interstitial O near the interface of amorphous ZrO2 on amorphous Al2O3 (4.4 Å into the amorphous ZrO2 from interface 2, bonded to 2 O + 1 Zr at charge +2, bonded to 3 Zr at charge -2) was studied in TASK (remark: one site in one model; a metastable level in HSE06; the same calculation in HSE06 missed its lab check), where its defect level (0/-1) above EV of a-ZrO₂ equals 1.20 eV.